Crystal  System  Theory  Remark  Free energy of reaction (each gas at 1 bar, 25 °C) [eV]  Free energy of reaction (each gas at 1 bar, 400 °C) [eV]  Free energy of reaction (each gas at 1 bar, 900 °C) [eV]
HfSiO4 in non-crystalline form  reaction Si-O + HCl → Si-Cl + H-O of one molecule with one Si-O bond, scission of a representative 1.62 Å bond, with 4 O around the attacked silicon and 2 Si subtending 138° at the leaving oxygen  r²SCAN+rVV10  this method missed its lab check on reaction energies; a learned potential made the glass; other bonds change too; the search is unsure in glasses with a metal; the attacked bond doesn't fully break  1.99  2.56  3.30
ZrSiO4 in non-crystalline form  reaction Zr-O + NH3 → Zr-NH2 + H-O of one molecule with one Zr-O bond, attack on the Zr of one ZrO7 unit, at a 1.93 Å bond selected for a low-lying TS and product, leaving O shared by 2 Zr at an angle of 116°  r²SCAN+rVV10  this method missed its lab check on reaction energies; a learned potential made the glass; other bonds change too; the search is unsure in glasses with a metal; the attacked bond doesn't fully break  -0.19  0.47  1.30
amorphous Si30B8O72 (borosilicate glass, 4 B : 15 Si)  reaction Si-O + NH3 → Si-NH2 + H-O of one molecule with one Si-O bond, scission of a representative 1.61 Å bond, with 4 O around the attacked silicon and 2 Si subtending 148° at the leaving oxygen  r²SCAN+rVV10  this method missed its lab check on reaction energies; the glass is a bond-switching model  1.60  2.24  3.03
methylated silica glass (SiCOH) with three Si atoms per methyl group (simulation cell Si30C10O55H30)  reaction Si-O + H2S → Si-SH + H-O of one molecule with one Si-O bond, scission of a representative 1.6 Å bond, with 4 O around the attacked silicon and 2 Si subtending 145° at the leaving oxygen  r²SCAN+rVV10  this method missed its lab check on reaction energies; the glass is a bond-switching model  1.86  2.48  3.25
amorphous ZnSnO3  reaction Sn-O + HF → Sn-F + H-O of one molecule with one Sn-O bond, at one 1.96 Å bond picked as typical, with the attacked Sn bonded to 5 O, and the leaving O to 1 Sn and 2 Zn at angles of 110° and 112° to the bond  r²SCAN+rVV10  this method missed its lab check on reaction energies; a learned potential made the glass; other bonds change too; the search is unsure in glasses with a metal; the molecule falls apart with no barrier; the attacked bond doesn't fully break; includes a lasting rearrangement of the glass  -0.30  0.25  0.98
amorphous SiOₓ with x = 1.5 (modelled as Si44O66)  reaction Si-Si + HCl → Si-Cl + H-Si of one molecule with one Si-Si bond, at one 2.38 Å bond picked for a low transition state, with the attacked Si bonded to 3 O and 1 Si, and the leaving Si to 2 O and 2 Si at angles of 108°, 108° and 115° to the bond  r²SCAN+rVV10  this method missed its lab check on reaction energies; the glass is a bond-switching model  -0.34  0.26  1.05
GeSe2 in non-crystalline form  reaction Ge-Se + HCl → Ge-Cl + H-Se of one molecule with one Ge-Se bond, for cleavage of one 2.5 Å bond selected for a low transition-state energy, where the attacked Ge has 3 Se neighbors and the departing Se has 2 Ge neighbors, with an Ge–Se–Ge angle of 93°  r²SCAN+rVV10  this method missed its lab check on reaction energies; a learned potential made the glass  0.41  0.94  1.61
Al3O3N in non-crystalline form  reaction Al-N + H2 → Al-H + H-N of one molecule with one Al-N bond, reaction at Al having 3 Al–O and 2 Al–N bonds, cleaving a representative 1.97 Å bond to N that is 4-fold coordinated by Al at 88°, 98° and 124° to the cleaved bond  r²SCAN+rVV10  this method missed its lab check on reaction energies; a learned potential made the glass; other bonds change too; the search is unsure in glasses with a metal  2.66  3.16  3.85